DFT results

| Formula | Functional | Stretched B-N bond length in the TS geometry (bond breaking) [Å] | Imaginary frequency of the transition state (magnitude, rigid slab) [1/cm] | net adsorbate charge at the transition state from Bader analysis [e] | ZPE correction to Ea,fwd [eV] |
|---|---|---|---|---|---|
| BN(CH3)2(ads) → N(CH3)2(ads) + B(ads) on the Mo(321) surface | rev-vdW-DF2 | 2.38 | 172 | -0.98 | -0.08 |